Computed values

## In/Rh(111) surface alloy with 0.25 ML In in the top layer
PBEsol results
remark: the added element's arrangement is assumed
d-band center of surface-layer Rh relative to the Fermi level: -1.74 eV